Simulation summary

Q: What does LDA give for RhLaSi3 [I4mm, no. 107]?
A: The volume is 17 Å^3/atom.

Task: estimate the SevenNet-l3i5 (machine-learned potential) result for Ru2Ti [I4/mcm, no. 140].
Answer: formation energy per atom 0.0 eV atom⁻¹

Task: estimate the PET-OMat-S (machine-learned potential) result for Zr2CN [P-3m1, no. 164].
Answer: formation energy per atom -1.3 eV atom⁻¹

Task: estimate the vdW-DF-cx result for GaRhLi2 [F-43m, no. 216].
Answer: calculated band gap Eg 0.0 eV

Q: What does PBE0@PBE give for KRb3Cl4 [Pm-3m, no. 221]?
A: The calculated band gap Eg is 7.1 eV.

Task: estimate the PBEsol result for L12 PdCu3 [Pm-3m].
Answer: lowest zone-center optical phonon frequency (negative if imaginary) 152.7 cm^-1, EPC constant λ 0.114 and electron mean free path at 300 K 33.16 nm

Task: estimate the PBE result for zinc-blende AlP [F-43m] (+2% uniaxial strain along [001]).
Answer: volume 21 Å^3/atom

Task: estimate the PBEsol result for CuPt-ordered In2PAs.
Answer: formation energy per atom -0.2 eV atom⁻¹